Computed values

We ran r2SCAN on HSE06 geometries on a carbon–carbon defect pair (CN–CN) in zinc-blende boron nitride (charge -1, spin 1/2, about C2v symmetry, nucleus: B with 4 N at 1.55 to 1.57 Å, 3.05 Å from the atom with the most spin, mean of 4 alike) and found that its nuclear quadrupole coupling constant of ¹¹B is -0.14 MHz and its site spin magnetisation (Voronoi-cell integration) is 0.003 electrons.